DFT results

Task: estimate the vdW-DF2 result for Cu(111) with adsorbed SiF2 and no other surface species or termination layer (adsorbed as the whole molecule, 1.14 per square nanometre).
Answer: shortest bond from adsorbate Si to surface Cu 2.36 Å